First-principles data

Cs2LiTlCl6 (cesium lithium thallium chloride) [Fm-3m], neutral missing chlorine atom (VCl), 30-atom supercell, elemental reference states
functional: DFT-LDA
remark: doubtful: it includes the strain energy of another functional's geometry
defect formation enthalpy ΔH_f: 1.9 eV

TiIrGe (titanium iridium germanide) [P-6m2]
functional: r2SCAN meta-GGA
density of electronic states g(E) within roughly 0.2 eV on either side of the Fermi level: 0.656 states/eV per atom
average electron speed at the Fermi level: 4.304 10⁵ m/s

Sr2AuIn6 intermetallic [P-3], neutral missing indium atom (VIn), 27-atom supercell, elemental reference states
functional: HSE06 hybrid DFT
remark: doubtful: it includes the strain energy of another functional's geometry
defect formation enthalpy ΔH_f: 0.8 eV

ordered Mg0.5Zn0.5Te [Pna2_1], (010) surface, 17.7 Å thick
functional: HISS
remark: doubtful: it includes the strain energy of another functional's geometry
surface formation energy: 0.3 J/m2

Ti5Pt4Pd intermetallic [P4/mmm], neutral missing titanium atom (VTi) (site 2 of 3), periodic cell with 40 atoms
functional: r2SCAN meta-GGA
mean outward displacement of first-shell atoms from the defect site: -0.045 angstrom
largest atomic shift in the host crystal: 0.135 angstrom

Fr4RbBr5 (francium rubidium bromide) [Immm], (100) surface, 10.2 Å thick
functional: DFT (PBEsol)
surface formation energy: 0.2 J/m2

Zn2GaNO2 [Cmc21]
functional: DFT (PBEsol)
effective mass of electrons: 0.15 m_0

Ti2Pd2Sn intermetallic [R-3m]
functional: WC
remark: doubtful: it includes the strain energy of another functional's geometry
formation enthalpy: -0.6 eV/atom

V2Ga intermetallic [Fmmm]
functional: DFT (PBEsol)
density of electronic states g(E) within roughly 0.4 eV on either side of the Fermi level: 0.941 states/eV per atom

Sc4CoCu3 [P4/mmm], (110) surface, 8.9 Å film
functional: HSE06 hybrid DFT
magnetic moment per atom: 0.1 μ_B/atom

ZrV3C4 [R-3m], (11-20) surface, 6.0 Å film
functional: HSE06 hybrid DFT
remark: doubtful: it includes the strain energy of another functional's geometry
surface formation energy: 2.9 J/m2

Ru2Co3 intermetallic, thin film exposing the (100) face, roughly 11 Å in thickness, a {211} face of the cubic parent, outermost ruthenium substituted with iron
functional: DFT (PBEsol)
remark: doubtful
average nearest-neighbor distance: 2.425 angstrom
thickness excluding van der Waals radii: 9.717 angstrom
shortest interatomic distance between a substituted site and the remainder of the film: 2.335 angstrom

Ta3Ru2Al [P4/mmm], (110) surface, 4.2 Å film
functional: r2SCAN meta-GGA
work function φ: 4.3 eV

NbW4Mo intermetallic [C2/m]
functional: r2SCAN meta-GGA
min. internuclear distance: 2.744 angstrom

SiTe [Cmc2_1], 2D slab, 3-layer slab
functional: rVV10
cleavage energy E_cl: 0.4 J/m2

In2BSb3 [I-4m2]
functional: r2SCAN meta-GGA
formation enthalpy: 0.2 eV/atom

La5Zn4Al [P4/mmm]
functional: DFT (PBEsol)
lowest zone-centre optic mode frequency (negative when imaginary): 41.80 cm⁻¹

MgLaRhGe2 (magnesium lanthanum rhodium germanide) [I-4m2], (100) surface, 10.4 Å thick
functional: PET-OMat-S (machine-learned potential)
surface formation energy: 1.1 J/m2

TaRu6Al5 intermetallic [Cmmm]
functional: r2SCAN meta-GGA
cell parameter a: 4.272 angstrom
lattice parameter b: 12.76 angstrom
lattice parameter c: 6.031 angstrom

ordered PbS0.5Se0.5 [I4_1/amd]
functional: r2SCAN+rVV10
formation enthalpy: -0.7 eV/atom

BaIr2GaSn intermetallic [P4/nmm], (100) surface, 6.6 Å thick
functional: HSE06 hybrid DFT
remark: doubtful: it includes the strain energy of another functional's geometry
surface formation energy: 1.0 J/m2

Fe5AgGe2 (iron silver germanide) [R3m], near pair
functional: r2SCAN meta-GGA
density of electronic states g(E) within roughly 0.4 eV on either side of the Fermi level: 0.643 states/eV per atom
spin polarization ratio near the Fermi energy: -50.10 %
net magnetic moment of the simulation cell (spin only): 26.62 Bohr magnetons
maximum local spin moment: 2.884 Bohr magnetons

In2PAs [Pca21], (110) surface, 10.3 Å film
functional: HISS
calculated E_gap: 0.8 eV

TaNi3 intermetallic [P6_3/mmc], (0001) surface, 8.5 Å thick
functional: HSE06 hybrid DFT
remark: doubtful: it includes the strain energy of another functional's geometry
surface formation energy: 2.4 J/m2

LaCu6Si2 (lanthanum copper silicide) [P4/mmm], antimony replacing silicon (SbSi), doped with 25% antimony
functional: r2SCAN+SOC
density of electronic states g(E) within roughly 0.4 eV on either side of the Fermi level: 0.349 states/eV per atom

Cu3AsTe4 [Pmn2_1]
functional: r2SCAN+SOC
density of electronic states g(E) within roughly 0.4 eV on either side of the Fermi level: 0.385 states/eV per atom

MgSc2HfO6 (magnesium scandium hafnium oxide) [R3], neutral missing scandium atom (VSc) (site 1 of 2), periodic cell with 40 atoms
functional: r2SCAN meta-GGA
net magnetic moment of the simulation cell (spin only): 3 Bohr magnetons
maximum local spin moment: 0.601 Bohr magnetons

MnGaGe (manganese gallium germanide) [P4/nmm], lead replacing germanium (PbGe), doped with 12.5% lead
functional: r2SCAN meta-GGA
cell parameter a: 4.110 angstrom
lattice parameter c: 5.940 angstrom
doped-site bond distance d_avg, averaged over the 9 nearest neighbours: 2.864 angstrom
volume change per atom: 5.621 %

PtPd2Ge4 (platinum palladium germanide) [R-3m]
functional: DFT (PBEsol)
density of electronic states g(E) within roughly 0.4 eV on either side of the Fermi level: 0.345 states/eV per atom

YHOSe [P2_1/m], (010) surface, 17.8 Å thick
functional: DFT (PBEsol)
surface formation energy: 0.7 J/m2

SiO2 [C2/m], arsenic replacing silicon (AsSi) (site 1 of 3), 1 of 12 replaced
functional: HSE06 hybrid DFT
calculated widest DOS gap near the Fermi level E_F: 2.558 eV
calculated ε(lowest unoccupied) − ε(highest occupied): 2.449 eV
net magnetic moment of the simulation cell (spin only): 1 Bohr magnetons
maximum local spin moment: 0.224 Bohr magnetons
measured: undoped SiO2 (phase not stated): band gap = 9.0 eV (indirect)

NpRh3 intermetallic [R-3m]
functional: SOGGA
remark: doubtful: the cell isn't fully relaxed
density of electronic states g(E) within roughly 0.4 eV on either side of the Fermi level: 2.721 states/eV per atom
maximum local spin moment: 0.000 Bohr magnetons